[rev-vdW-DF2] Nb2RhS6, neutral Rh vacancy defect in a sheet, 45-atom supercell: density of electronic states g(E) within roughly 0.4 eV on either side of the Fermi level = 0.447 states/eV per atom
[r2SCAN+D3(BJ)] MgZn4Se4Te (space group Cm): E_form = -0.88 eV/atom